Computed values

| compound | functional | remark | result |
|---|---|---|---|
| film of ZnTe(110) on Sr2SnS4(100) | r2SCAN+rVV10 | - | work of separation 0.624 J/m²; shortest distance across 2.36 Å; interface dipole 1.04 eV |
| film of TiTe2(0001) on cubic ZnS(111)A | r2SCAN+rVV10 | this method failed a lab check: work of separation | work of separation 0.440 J/m² |
| film of ZnSe(110) on CdP2(100) | r2SCAN+rVV10 | - | work of separation 0.782 J/m²; shortest distance across 2.38 Å; interface dipole 0.728 eV |
| film of Ru(0001) on ZrRu(111) | r2SCAN+rVV10 | - | work of separation 4.54 J/m²; shortest distance across 2.54 Å; contact potential 1.09 eV |
| film of TiO2(112) [I41/amd] on SrSb2O6(10-12), fit 3 | r2SCAN+rVV10 | - | work of separation 1.08 J/m²; shortest distance across 1.96 Å; interface dipole 0.970 eV |
| film of Bi4Si3O12(110) on BeS(110) | r2SCAN+rVV10 | - | work of separation 0.820 J/m²; shortest distance across 1.51 Å; interface dipole -0.845 eV |
| film of Bi2Te3(0001) on Ag5SbS4(110), fit 2 | r2SCAN+rVV10 | - | work of separation 0.264 J/m²; shortest distance across 2.96 Å; interface dipole -0.215 eV |
| Pm-3m NbIr3(100) on Fm-3m CdO(100) | r2SCAN+rVV10 | this method failed a lab check: work of separation | work of separation 2.40 J/m² |
| P-1 CaGe2O5(100) on P-3m1 CaMg2N2(10-11) | r2SCAN+rVV10 | - | work of separation 1.93 J/m²; shortest distance across 1.82 Å; interface dipole 3.14 eV |
| W(110) on a Ta-ended TaN(10−12) (tungsten carbide type) substrate | r2SCAN+rVV10 | - | work of separation 4.82 J/m²; work of adhesion (at most twice the metal's surface energy) 4.82 J/m²; contact angle 76.5 degrees; spacing 2.10 Å |
| Pm-3m CsBr(110) on Pm-3m BaSnO3(100) | r2SCAN+rVV10 | - | work of separation 0.685 J/m²; shortest distance across 2.82 Å; interface dipole -1.13 eV |
| V(110) on ZrC(001) (rock salt structure) | r2SCAN+rVV10 | - | work of separation 3.77 J/m²; work of adhesion (at most twice the metal's surface energy) 3.77 J/m²; contact angle 73.2 degrees; spacing 1.37 Å |
| film of SrTe(100) on Bi4Ge3O12(100) | r2SCAN+rVV10 | - | work of separation 0.938 J/m²; shortest distance across 2.40 Å; interface dipole -0.717 eV |
| film of IrO2(100) on ThN(111), fit 3 | r2SCAN+rVV10 | - | work of separation 7.47 J/m²; shortest distance across 2.15 Å; contact potential 2.47 eV |
| film of LaOS(201) on rhombohedral GeTe(11-20) | r2SCAN+rVV10 | - | work of separation 0.762 J/m²; shortest distance across 1.83 Å; interface dipole -1.45 eV |
| film of Ni3Sn4(20-1) on β-MoTe2(001) | r2SCAN+rVV10 | - | work of separation 0.754 J/m²; shortest distance across 2.54 Å; contact potential -0.311 eV |
| film of In(101) on SrS2(112) | r2SCAN+rVV10 | this method failed a lab check: work of separation | work of separation 0.657 J/m² |
| film of Mo(110) on TiW(110) [bcc (110)], fit 4 | r2SCAN+rVV10 | - | work of separation 5.80 J/m²; shortest distance across 2.66 Å; contact potential 0.00469 eV |
| film of Al(110) on InPO4(112) | r2SCAN+rVV10 | this method failed a lab check: work of separation | work of separation 1.65 J/m² |
| film of ZrGe2(010) on TiO2(112) [I41/amd] | r2SCAN+rVV10 | this method failed a lab check: work of separation | work of separation 1.93 J/m² |
| film of cubic ZrO2(111) on In4Sn3O12(01-1) | r2SCAN+rVV10 | - | work of separation 2.32 J/m²; shortest distance across 2.05 Å; interface dipole 0.0201 eV |
| film of Pt(111) on TeO3(0001) | r2SCAN+rVV10 | this method failed a lab check: work of separation | work of separation 2.40 J/m² |
| film of AgCl(100) on RuS2(100) | r2SCAN+rVV10 | - | work of separation 1.26 J/m²; shortest distance across 2.50 Å; interface dipole -0.672 eV |
| film of YPO4(100) on HfSiO4(100) | r2SCAN+rVV10 | - | work of separation 2.21 J/m²; shortest distance across 2.20 Å; interface dipole -0.474 eV |